Formula  Symmetry  Functional  Electron mass (in the ab plane) [m_e]  Electron mass (along c) [m_e]
Li4Y3BiSe8  R-3m, no. 166  r²SCAN  0.57  0.73
SnGe2As4  P-42m  r2SCAN+rVV10  0.21  0.30
K3LuGe2O7  P63/mmc, no. 194  r²SCAN  0.54  0.46
Mn2AlCr3Se8  R-3m  r²SCAN  0.69  0.41